Calculations on PtAg4Au (P4/mmm) with r2SCAN yield a calculated SOC-corrected band gap of 0.00 eV.